Simulation summary

Q: What does r2SCAN+rVV10 give for tetragonal (P42/nmc) HfO2 co-doped with 6.25 at.% Al and 3.12 at.% W (cation basis) (fully relaxed, single Hf29Al2WO64 SQS) (remark: the tetragonal cell is distorted, and is tetragonal only on average)?
A: The V/N_cation is 33.07 Å^3.